## rock-salt AlP (Fm-3m)
TASK results
calculated band gap: 0.00 eV
experimental value: AlP (zincblende, F-43m): band gap 2.43 eV (300 K, indirect)

## MgCu4P2 (P42/mnm), biaxial ε∥ = -1.6%, (001) plane
HSE06 hybrid DFT results
calculated band gap: 0.00 eV